DD-PBE0 on HSE06 geometries gives a defect pair of niobium incorporated on the zirconium sublattice and strontium incorporated on the zirconium sublattice in monoclinic O2Zr [P2_1/c, monoclinic] (charge -2, spin 1/2, about C1 symmetry, nucleus: Zr with 7 O at 2.06 to 2.27 Å, 3.41 Å from the atom with the most spin) a net spin on the atom (in its Voronoi cell) of 0.008 electrons.
DD-PBE0 on HSE06 geometries predicts that a defect pair of silicon on the hafnium site and silicon on the hafnium site in zircon-type HfO4Si (charge +3, spin 3/2, about C1 symmetry, nucleus: Si with 4 O at 1.60 to 1.67 Å, part of the defect, 4.03 Å from the atom with the most spin) has a net spin on the atom (in its Voronoi cell) of 0.000 electrons.
hybrid DFT (HSE06) gives a defect pair of germanium incorporated on the yttrium sublattice and zirconium incorporated on the yttrium sublattice in C-type O3Y2 (charge +1, spin 1/2, on the Y site with 6 O at a mean 2.28 Å and the Y site with 6 O at a mean 2.28 Å, about C1 symmetry, nucleus: Y with 6 O at 2.22 to 2.37 Å, 3.81 Å from the atom with the most spin) (remark: this charge is never the stable one) a net spin on the atom (in its Voronoi cell) of 0.008 electrons, a net s spin on the atom (in its PAW sphere) of 0.001 electrons, a net p spin on the atom (in its PAW sphere) of 0.004 electrons, a net d spin on the atom (in its PAW sphere) of 0.008 electrons and a net f spin on the atom (in its PAW sphere) of 0.001 electrons.
PBEsol on HSE06 geometries predicts that a defect pair of titanium incorporated on the silicon sublattice and a native carbon interstitial in 4H-CSi [P6_3mc, hexagonal] (4H polytype, charge +1, spin 1/2, on the quasi-cubic site of Si, about Cs symmetry, nucleus: Ti with 6 C at 1.98 to 2.59 Å, part of the defect, 2.31 Å from the atom with the most spin) (remark: this charge is never the stable one) has a net spin on the atom (in its Voronoi cell) of 0.275 electrons.
PBEsol on HSE06 geometries predicts that a defect pair of yttrium incorporated on the zirconium sublattice and a hydrogen interstitial in ordered Hf0.5Zr0.5O2 [Pc, monoclinic] (polar orthorhombic phase, Hf and Zr in alternate (001) planes, charge -1, spin 1/2, about C1 symmetry, nucleus: Zr with 7 O at 2.05 to 2.25 Å, 3.53 Å from the atom with the most spin) (remark: this charge is never the stable one) has a net spin on the atom (in its Voronoi cell) of 0.029 electrons.
r2SCAN on HSE06 geometries gives a defect pair of a substitutional gold dopant and a substitutional germanium dopant in Si (charge 0, spin 3/2, about C3v symmetry, nucleus: Au with 3 Si at 2.42 Å and 1 Ge at 2.52 Å, part of the defect and with the most spin) (remark: the ground state is unsure) a net spin on the atom (in its Voronoi cell) of 0.501 electrons.
PBEsol on HSE06 geometries gives a defect pair of sulfur incorporated on the oxygen sublattice and a copper interstitial in m-HfO2 (charge 0, spin 1/2, on the O site with 3 Hf at a mean 2.08 Å, about C1 symmetry, nucleus: Hf with 7 O at 2.03 to 2.29 Å, 4.4 Å from the atom with the most spin) (remark: this charge is never the stable one) a net spin on the atom (in its Voronoi cell) of 0.024 electrons.
r2SCAN on HSE06 geometries predicts that a defect pair of boron incorporated on the magnesium sublattice and titanium incorporated on the magnesium sublattice in MgO (charge +2, spin 1/2, about C1 symmetry, nucleus: Ti with 6 O at 1.97 to 2.15 Å, part of the defect and with the most spin) has a net spin on the atom (in its Voronoi cell) of 0.884 electrons.
r2SCAN on HSE06 geometries gives a defect pair of hafnium incorporated on the silicon sublattice and silicon on the nitrogen site in beta-N4Si3 (charge 0, spin 1/2, on the N site with 3 Si at a mean 1.74 Å, about C1 symmetry, nucleus: Si with 3 N at 1.71 to 1.88 Å and 1 Si at 2.34 Å, 2.34 Å from the atom with the most spin) a net spin on the atom (in its Voronoi cell) of 0.088 electrons.
hybrid DFT (HSE06) gives a defect pair of hafnium incorporated on the aluminum sublattice and nitrogen incorporated on the oxygen sublattice in corundum (Al2O3) (charge +1, spin 1/2, about C1 symmetry, nucleus: Al with 5 O at 1.81 to 2.04 Å and 1 N at 1.93 Å, 1.93 Å from the atom with the most spin) a net spin on the atom (in its Voronoi cell) of 0.000 electrons, a net s spin on the atom (in its PAW sphere) of -0.003 electrons, a net p spin on the atom (in its PAW sphere) of -0.003 electrons and a net d spin on the atom (in its PAW sphere) of 0.001 electrons.
DD-PBE0 on HSE06 geometries gives Ga on As's site next to Te on As's site in zinc-blende GaAs [F-43m] (charge 0, spin 1/2, about Cs symmetry, nucleus: Ga with 4 As at 2.46 Å, 6.18 Å from the atom with the most spin) a net spin on the atom (in its Voronoi cell) of 0.022 electrons.
r2SCAN on HSE06 geometries gives iridium incorporated on the silicon sublattice in alpha-quartz O2Si (charge -1, spin 1, about C2 symmetry, nucleus: O with 1 Si at 1.60 Å and 1 Ir at 1.94 Å, 1.94 Å from the atom with the most spin, mean of 2 alike) a net spin on the atom (in its Voronoi cell) of 0.160 electrons.
r2SCAN on HSE06 geometries gives mercury incorporated on the tin sublattice in rutile O2Sn (charge -1, spin 1/2, about C2h symmetry, nucleus: Sn with 6 O at 2.05 to 2.07 Å, 6.73 Å from the atom with the most spin, mean of 2 alike) a net spin on the atom (in its Voronoi cell) of 0.002 electrons.
hybrid DFT (HSE06) predicts that a defect pair of phosphorus on the indium site and phosphorus on the indium site in InP (charge +1, spin 1/2, about C1 symmetry, nucleus: P with 3 P at 2.18 to 2.26 Å, part of the defect, 2.63 Å from the atom with the most spin) (remark: this charge is never the stable one) has a net spin on the atom (in its Voronoi cell) of 0.228 electrons, a net s spin on the atom (in its PAW sphere) of 0.079 electrons, a net p spin on the atom (in its PAW sphere) of 0.096 electrons and a net d spin on the atom (in its PAW sphere) of 0.002 electrons.
DD-PBE0 on HSE06 geometries predicts that a defect pair of iron incorporated on the gallium sublattice and oxygen incorporated on the nitrogen sublattice in GaN (charge 0, spin 2, about Cs symmetry, nucleus: Fe with 3 N at 1.98 to 2.07 Å and 1 O at 2.20 Å, part of the defect and with the most spin) has a net spin on the atom (in its Voronoi cell) of 3.610 electrons.
DD-PBE0 on HSE06 geometries predicts that a defect pair of silver incorporated on the zinc sublattice and lithium incorporated on the zinc sublattice in OZn (charge 0, spin 1, about Cs symmetry, nucleus: Ag with 4 O at 2.10 to 2.12 Å, part of the defect and with the most spin) has a net spin on the atom (in its Voronoi cell) of 0.590 electrons.
hybrid DFT (HSE06) predicts that manganese incorporated on the silicon sublattice in zinc-blende Si0.5Ge0.5 [F-43m, cubic] (an ordered alloy, charge -1, spin 2, about Cs symmetry, nucleus: Ge with 3 Si at 2.37 to 2.38 Å and 1 Mn at 2.46 Å, 2.46 Å from the atom with the most spin) (remark: may be spin-contaminated) has a net spin on the atom (in its Voronoi cell) of 0.003 electrons, a net s spin on the atom (in its PAW sphere) of -0.007 electrons, a net p spin on the atom (in its PAW sphere) of -0.025 electrons and a net d spin on the atom (in its PAW sphere) of 0.007 electrons.
DD-PBE0 on HSE06 geometries gives a defect pair of silicon incorporated on the boron sublattice and a vacancy on the boron sublattice in c-BN (charge +1, spin 3/2, about Cs symmetry, nucleus: Si with 4 N at 1.65 to 1.71 Å, part of the defect, 4.03 Å from the atom with the most spin) a net spin on the atom (in its Voronoi cell) of 0.003 electrons.
hybrid DFT (HSE06) gives a titanium interstitial in Ge (at the measured lattice, charge +1, spin 3/2, about Td symmetry, nucleus: Ge with 4 Ge at 2.45 Å, 8.49 Å from the atom with the most spin, mean of 12 alike) a net spin on the atom (in its Voronoi cell) of 0.001 electrons.
hybrid DFT (HSE06) predicts that Ga on P's site in zinc-blende GaP [F-43m] (charge -1, spin 1/2, about Cs symmetry, nucleus: P with 4 Ga at 2.35 to 2.41 Å, 3.78 Å from the atom with the most spin, mean of 2 alike) has a net spin on the atom (in its Voronoi cell) of 0.042 electrons, a net s spin on the atom (in its PAW sphere) of 0.004 electrons, a net p spin on the atom (in its PAW sphere) of 0.024 electrons and a net d spin on the atom (in its PAW sphere) of 0.001 electrons.
hybrid DFT (HSE06) predicts that Mn on La's site in hexagonal La2O3 [P-3m1] (charge +1, spin 3/2, about Cs symmetry, nucleus: La with 7 O at 2.36 to 2.70 Å, 3.95 Å from the atom with the most spin, mean of 2 alike) (remark: this charge is never the stable one) has a net spin on the atom (in its Voronoi cell) of 0.000 electrons and a net p spin on the atom (in its PAW sphere) of -0.001 electrons.